Simulation summary

Q: What does LAK on r2SCAN geometries give for a Zn atom (neighbours O at 1.94, 2.07 and 2.08 Å; nearest metal In at 2.82 Å; 1.66 Å from the defect) with the most spin in its sphere at an O vacancy holding one H (charge 0; as H on metal; the missing O was bonded to 1 In, 1 Ga and 1 Zn; nearest metals Zn at 1.7 Å, In at 2.1 Å, Ga at 2.5 Å, Zn at 3.2 Å and Zn at 3.5 Å) in amorphous InGaZnO4 cooled from the melt at 270 K/ps (remark: not checked against measurements; a learned potential made the glass; the isotropic part lacks core polarization; this form is never the stable one in HSE06)?
A: The isotropic ⁶⁷Zn hyperfine coupling is 406 MHz, the principal ⁶⁷Zn hyperfine value (smallest in size) is 395 MHz, the principal ⁶⁷Zn hyperfine value (middle in size) is 396 MHz and the principal ⁶⁷Zn hyperfine value (largest in size) is 428 MHz.